First-principles data

When rhombohedral Sr2CuO2F (space group R-3m) is calculated with r2SCAN, the basal-plane hole effective mass is 13 mₑ.

We ran r2SCAN on trigonal BiZrNbO6 (space group P-31c) and found that its basal-plane hole effective mass is 0.57 mₑ and its mh* (∥ c) is 0.65 mₑ.

We ran r2SCAN+rVV10 on monoclinic ordered TlI0.4Br0.6 (space group C2/m) and found that its hole mass mh at 16 degrees from [101] is 0.45 mₑ, its hole mass mh at 8 degrees from [10−1] is 0.52 mₑ and its hole mass along the b-axis is 0.86 mₑ.

When monoclinic Mn6(PO4)4·H2O (space group Cc) is calculated with r2SCAN+U, the hole mass along the b-axis is 5.5 mₑ and the hole effective mass at 4° from the a* axis is 15 mₑ.